In2GaN3 (P-3m1, #164), [0001] axis strained uniaxially by +0.75% / DFT-HSE06 / calculated minimum direct band gap: 1.608 eV
Ca2SbN3 (C2/c, #15) / DFT-HSE06 / calculated minimum direct band gap: 2.511 eV